Calculated properties

According to r²SCAN, the (001) surface of rock-salt PbSe (Fm-3m) (12.4 Å film) (remark: doubtful: it includes the strain energy of another functional's geometry) has an E_surf of 0.20 J/m2. At the PBE level, a neutral V vacancy in α-V2O5 (Pmmn) (28-atom cell) shows a net spin magnetisation per cell of 1.001 μ_B and a maximum spin magnetic moment on a single atom of 0.467 μ_B. According to vdW-DF-C09, a sheet of Sn3S4Se2 (C2/m) (1 layer) has an electron affinity of 5.42 eV. According to PBE, a two-dimensional (2D) nanosheet of lead(II) oxide (PbO) (remark: doubtful) has a cell parameter a of 4.063 angstrom. According to PBE, the (112̄0) facet of nickel disilicide (NiSi₂) (P3̄m1, #164) (5.7 Å thick) (remark: doubtful) has a mean density of states in a window of roughly ±0.2 eV centred on E_F of 0.293 states/eV per atom. According to PBE0, Al2 As1 Ga2 P3 (Cm, #8) has a theoretical energy gap of 2.81 eV. According to PBEsol, InAl3N4 (P3m1) has a cell parameter a of 3.206 angstrom and a lattice constant c of 10.46 angstrom. At the r²SCAN level, Al1 Ga1 In6 Te8 (Amm2, #38) shows a direction-averaged hole mass m_h (harmonic mean) of 0.363 m0 and an In₃GaTe₄–In₃AlTe₄ mixing energy (Cmcm endmembers as reference) of 0.061 meV atom⁻¹.